Simulation summary

DFT (r2SCAN) run on GaAl2AsSb2 (Imm2), at 3 GPa (remark: without LO-TO splitting) finished: highest zone-center phonon frequency = 373 cm⁻¹
rev-vdW-DF2 run on rocksalt SnSe (Fm-3m), under biaxial strain of -0.75% in the (001) plane (remark: without LO-TO splitting) finished: highest zone-center phonon frequency = 38 cm⁻¹